Simulation summary

## Ti3TaNb2W3Al3 (Imm2)
PET-OMat-S+D3(BJ) (machine-learned potential) results
atomic volume: 16 Å³ per atom

## RbCaSbCl6 (P312)
MS-B86bl results
atomic volume: 38 Å³ per atom

## BeZnTe2 (Pmc21)
optB88-vdW results
formation energy: -0.4 eV per atom

## Ca3Zn3BiSb2H3 (R3)
PBEsol results
ε(0): 23